vdW-DF-C09 predicts that ordered Ba0.75Ca0.25S (Cmmm) (remark: doubtful) has a me* of 0.40 m_0. LDA predicts that RbGaBr3 (C2/m) has a me* of 0.65 m_0. r2SCAN+SOC predicts that ZrPt2S2Se4 (C2/m) (remark: doubtful) has a me* of 0.79 m_0. r2SCAN+rVV10 gives CdAu2F8 (C2/m) (remark: doubtful) a me* of 1.43 m_0. HSE06 gives NaIn2SbTe2 (I-4m2) a me* of 0.11 m_0. SCAN gives Cs2K2OI2 (I4/mmm) a me* of 0.36 m_0. PBEsol gives Tl2PtBr4Cl2 (I4/mmm) a me* of 0.44 m_0. PBEsol predicts that SnPb3Cl8 (Cm) has a me* of 0.60 m_0. HSE06 predicts that CsRbMg2Bi2 (P4mm) has a me* of 0.10 m_0. r2SCAN gives Ca2Sb2O7 (C2/m) a me* of 0.49 m_0. vdW-DF-cx predicts that AgAu2TlTiS4 (P-42m) (remark: doubtful) has a me* of 0.91 m_0. r2SCAN gives ScAgSe2 (C2/m) a me* of 0.84 m_0. mBEEF gives ordered Ga0.6Al0.4P0.6Sb0.4 (Imm2) a me* of 0.32 m_0. TASK gives Cd2HgSTe2 (Cm) a me* of 0.11 m_0. mBEEF predicts that Ga2Al4P3As3 (P3m1) has a me* of 0.32 m_0. MS0 gives Cs3PS3 (R3m) a me* of 0.88 m_0. r2SCAN gives NaZnCdGaO4 (I-4) a me* of 0.25 m_0. HSE06 gives MgHg2Se3 (P6_3mc) a me* of 0.07 m_0. BEEF-vdW gives Fr2Ag3Au3S4 (P-1) (remark: doubtful) a me* of 0.55 m_0. LDA+U predicts that LaYCu2O4 (P-3m1) has a me* of 0.91 m_0. r2SCAN+D3(BJ) gives ordered In0.75Ga0.25Se0.75S0.25 (R3m) a me* of 0.13 m_0. mBJ gives KBa2BiO (P4/mmm) a me* of 0.22 m_0. WC gives Cd2HgZnSe4 (Cm) (remark: doubtful: the gap is so narrow that the bands may be inverted) a me* of 0.03 m_0. r2SCAN+D3(BJ)-ATM+SOC predicts that Rb4AuI2Cl (P2/m) (remark: doubtful) has a me* of 1.01 m_0.